Calculated properties

When the reaction Hf(NMe2)4 → HfC6H18N3* + C2H6N* (Hf(NMe2)4 = tetrakis(dimethylamido)hafnium) at a full inhibitor layer of butanethiol (bound by BuSH → C4H9S* + ½ H2; 5.0 per nm²) on 0.50 ML O/Mo(110) in the (2×1) phase (3-fold hollow sites) (1.82 nm² surface unit cell, gas-phase pressure of 10 Pa) is calculated with transition-state theory on optB88-vdW//r2SCAN+rVV10 (remark: not checked against measurements; from a constrained structure, not a true saddle; the inhibitors move aside, over an unknown barrier; with estimated vibrations), the base-10 logarithm of the unimolecular rate constant from the adsorbed state in s⁻¹ at 250 °C is -52.7.

When the reaction O-H* + Si2H6 → O-SiH3* + SiH4 on amorphous HfO2 with 6.7 OH per nm² (1.19 nm² cell) is calculated with rev-vdW-DF2//r2SCAN+rVV10 (remark: r2SCAN+rVV10 missed its lab check on barriers; one patch of a glass that a learned potential made), the energy barrier with respect to the adsorbed state is 0.97 eV and the E_TS relative to the separated reactants is 0.47 eV.

When the reaction RuO4 → RuO3* + O* at a full inhibitor layer of 1-hexyne (bound by BuCCH → C6H9* + ½ H2; 5.6 per nm²), less one molecule per cell, on bare (100) face of TiN (1.78 nm² surface unit cell, gas-phase pressure of 10 Pa) is calculated with transition-state theory on optB88-vdW//r2SCAN+rVV10 (remark: not checked against measurements; a surface atom is drawn up, over an unknown barrier; from a constrained structure, not a true saddle; its electronic state is in doubt; the adsorbed precursor is ionized, so this holds only at about one per cell; the inhibitors move aside, over an unknown barrier; the top may be a constrained point on the way into the layer; the top of the way in, as none of the reaction's own was located; with estimated vibrations), the base-10 logarithm of the unimolecular rate constant from the adsorbed state in s⁻¹ at 250 °C is 8.4.

We ran rev-vdW-DF2//r2SCAN+rVV10 on the reaction [C7H7N]H* + Ru(EtCp)2 → [C7H7N]Ru(EtCp)* + EtCpH (Ru(EtCp)2 = bis(ethylcyclopentadienyl)ruthenium) at a full inhibitor layer of p-toluidine (bound by toluidine → C7H8N* + ½ H2; 4.0 per nm²), less one molecule per cell, on pristine Cu(111) (1.48 nm² of surface per supercell) (remark: not checked against measurements; a lower path may exist; a spectator ligand has slipped on or left its metal) and found that its E_TS relative to the separated reactants is 1.77 eV and its energy barrier with respect to the adsorbed state is 2.49 eV.

When HfCl4 adsorbed on a full inhibitor layer of (dimethylamino)trimethylsilane (bound by SiMe3(NMe2) → SiC3H9* + C2H6N*; 1.1 per nm²) on 0.25 ML O(hcp)/Ru(0001) in the (2×2) phase (1.76 nm² surface unit cell, gas-phase pressure of 10 Pa) is calculated with transition-state theory on r2SCAN+rVV10 (remark: not checked against measurements; the inhibitors move aside, over an unknown barrier; with estimated vibrations), the lg θ_eq for molecular adsorption at 250 °C, with no reactions considered is 0.0.

We ran transition-state theory on optB88-vdW//r2SCAN+rVV10 on (benzene)(1,3-cyclohexadiene)ruthenium adsorbed on beta-Si3N4 (0001) with 6.0 OH and 6.0 NH groups per nm² (1.50 nm² of surface per supercell) (remark: not checked against measurements; the slab has a lower form) and found that its Arrhenius parameter E_a of molecular desorption at 250 °C is 0.74 eV, its log10[k_des,mol (s⁻¹)] at 150 °C is 9.3, its log10[k_des,mol (s⁻¹)] at 250 °C is 11.0, its log10[k_des,mol (s⁻¹)] at 350 °C is 12.1 and its log10[k_des,mol (s⁻¹)] at 450 °C is 12.9.

When the reaction [C2H5S]* + HfCl4 → Cl* + [C2H5S]HfCl3* at a full inhibitor layer of diethyl sulfide (bound by Et2S → C2H5S* + C2H5*; 2.7 per nm²) on pristine W(110) (1.48 nm² of surface per supercell) is calculated with rev-vdW-DF2//r2SCAN+rVV10 (remark: not checked against measurements; the top may be a constrained point on the way into the layer), the E_TS relative to the separated reactants is -0.13 eV.

We ran transition-state theory on ωB97M-V//r2SCAN+rVV10 on the reaction O-H* + Ir(acac)3 → O-Ir(acac)2* + Hacac (Ir(acac)3 = tris(acetylacetonato)iridium) at a full inhibitor layer of (dimethylamino)trimethylsilane (bound by SiMe3(NMe2) + H* → SiC3H9* + C2H7N; 2.8 per nm²), less one molecule per cell, on a-SiO2 (4.1 OH/nm²) (1.45 nm² surface unit cell, gas-phase pressure of 10 Pa) (remark: not checked against measurements; one patch of a glass that a learned potential made; the slab has a lower form; with estimated vibrations) and found that its log10(k_des/s⁻¹) of the gaseous product at 250 °C is 8.5.

We ran transition-state theory on r2SCAN+rVV10 on the reaction Si-H* + Hf(OtBu)4 → Si-OtBu* + HfH(OtBu)3 (Hf(OtBu)4 = tetrakis(tert-butoxo)hafnium) on 4H-SiC(0001), with one H on each top Si atom (1.56 nm² cell, gas at 10 Pa) (remark: this method missed its lab check on sticking probabilities; a lower path may exist; on the hexagonally stacked one of this polytype's two terraces; with estimated vibrations) and found that its log10(A / s⁻¹) for the reaction from the adsorbed state at 250 °C is 8.7 and its base-10 logarithm of the unimolecular rate constant from the adsorbed state in s⁻¹ at 250 °C is -19.7.

We ran transition-state theory on optB88-vdW//r2SCAN+rVV10 on the reaction C8H11O3Si* + H2 → C8H12O3Si + H* at a full inhibitor layer of trimethoxy(phenyl)silane (bound by SiPh(OMe)3 + H* → SiC8H11O2* + CH4O; 1.8 per nm²) on amorphous Al2O3 with 7.2 OH per nm² (1.11 nm² cell, gas at 10 Pa) (remark: r2SCAN+rVV10 missed its lab check on layers' densities and losses; one patch of a glass that a learned potential made; other bonds change too; the slab has a lower form; with estimated vibrations) and found that its activation energy from the local Arrhenius slope for gaseous product desorption at 250 °C is 1.87 eV and its log10(k_des/s⁻¹) of the gaseous product at 250 °C is 3.2.

When H2 adsorbed on Si(100)-(2×1), with one H on each dimer atom, carrying the product of Ru(PhEt)(Et-chd) → Ru(PhEt)* + Et-chd (1.18 nm² cell) is calculated with transition-state theory on HSE06-D3(BJ)//r2SCAN+rVV10 (remark: not checked against measurements; the precursor's own reaction is doubtful), the Arrhenius parameter E_a of molecular desorption at 250 °C is 0.03 eV, the log10[k_des,mol (s⁻¹)] at 150 °C is 12.1, the log10[k_des,mol (s⁻¹)] at 250 °C is 12.2, the log10[k_des,mol (s⁻¹)] at 350 °C is 12.2 and the log10[k_des,mol (s⁻¹)] at 450 °C is 12.2.